Computed values

According to DFT (PBEsol), Na3LiCl3I (R3m) (+2% (0001) biaxial strain) has a strain component in the direction normal to (0001) of -1.647 %. At the rev-vdW-DF2 level, Ge2Sb4Se3Te5 (R3m) (+2.25% (0001) biaxial strain) shows a strain component in the direction normal to (0001) of -2.427 %. At the r2SCAN meta-GGA level, HgCd3S2Se2 (P3m1) (+2% (0001) biaxial strain) shows a strain component in the direction normal to (0001) of -1.828 %. According to DFT (PBE), ordered Hf0.4Ti0.6C (R-3m) (-0.5% (0001) biaxial strain) has a strain component in the direction normal to (0001) of 0.280 %.